KSrP (space group R-3m, #166) by SOGGA => formation energy -0.56 eV/atom